Computed values

AMSET (on r2SCAN's bands) predicts that K₂Sn₂O₃ [I2₁3, no. 199] (wavelength: 580, thickness: 600, diameter: 10, bias: 0.5, gap: G0W0, bands: semilocal) has an electron mobility in the photodiode of 34.8 cm2/V·s and a photodiode hole mobility μ_h of 208.4 cm2/V·s. AMSET (on r2SCAN's bands) predicts that SiS₂ [I4₁/a, no. 88] (wavelength: 248, thickness: 2000, diameter: 50, bias: 3, gap: HSE06, bands: semilocal) has an electron mobility in the photodiode of 39.7 cm2/V·s and a photodiode hole mobility μ_h of 31.4 cm2/V·s.